BiInO2 (P63/mmc) / r²SCAN+rVV10 / E_form: -1.42 eV/atom
monoclinic FeNbTe3 (P2_1/m) / r²SCAN+rVV10 / E_form: -0.36 eV/atom
FeAlSi (I4mm) / r2SCAN / E_form: -0.23 eV/atom
orthorhombic Ni2GaO4 (Imma) / HSE06 / E_form: -1.52 eV/atom
orthorhombic Na2MgCl4 (Pbam) / r²SCAN+rVV10 / E_form: -2.18 eV/atom
K4MnF6 (R-3c) / r²SCAN+U / E_form: -2.98 eV/atom
cubic NiSbAs (P2_13) / r2SCAN / E_form: -0.20 eV/atom
rhombohedral K2Na2ZnP2 (R-3m) / r2SCAN / E_form: -0.48 eV/atom
rhombohedral Co2Pd3 (R-3m) / r2SCAN / E_form: 0.05 eV/atom
orthorhombic Ta3MnB3 (Cmcm) / r2SCAN / E_form: -0.73 eV/atom
Li2Nd3In4 (C2/m) / r2SCAN / E_form: -0.56 eV/atom
Ga4SnSb2Te (I-42m) / r²SCAN+rVV10 / E_form: -0.19 eV/atom